First-principles data

La2Al2Si (#63) by r2SCAN => ρ_calc 4.63 g/cm3, cohesive energy Ec 4.60 eV/atom, DOS at EF 0.40 per eV per atom
MgCdSn (#216) by r2SCANh => total magnetic moment per atom 0.00 μ_B/atom
CaPt2O4 (P42/mmc) by PBEsol => total magnetic moment per atom 0.00 μ_B/atom
URuSi (#62), spin polarisation off by r2SCAN => volume 16.5 Å3/atom